GGA-PBE predicts that Cu2SiO4 (I41/amd) (+2.4% biaxial strain in the (001) plane, other dimensions held) has an average nearest-neighbor distance ⟨d$_{NN}$⟩ of 1.765 angstrom, a min. O–1NN distance of 1.675 angstrom and a maximum first-shell O–neighbour separation r$_{max}$ of 1.675 angstrom.

PET-MAD-S 1.6 (machine-learned potential) predicts that laurite (RuS$_2$) has a bulk modulus B$_0$ of 166 GPa.

PET-MAD-S 1.6 (machine-learned potential) gives TiTaRu2 (P4/mmm) (+4.5% shear strain between [100] and [001]) an E(ε) − E(0) of 8.369 meV atom⁻¹ and a shear stress τ of 3.857 GPa.

PET-MAD-S 1.6+D3(BJ) (machine-learned potential) predicts that Sb4S3Se3 (Pm) has a bulk modulus B$_0$ of 24 GPa.

PBE+D3 gives BaCO$_3$ (C2/m) (remark: doubtful: it includes the strain energy of another functional's geometry) a ΔE (vs. P63/mmc phase) of -61.75 meV atom⁻¹.

PBE+U gives Mg$_3$CrO$_4$F (I4/mcm) a lattice constant a of 5.862 angstrom and a unit-cell parameter c of 10.99 angstrom.

GGA-PBE gives PbSi4 (I-4m2) a near-Fermi-level density of states (DOS, window half-width ≈ 0.2 eV) of 0.053 states/eV per atom.

DFT-LDA gives Mg$_6$As$_3$P (R$\bar{3}$m) an atomic volume of 22.8 Å³/atom.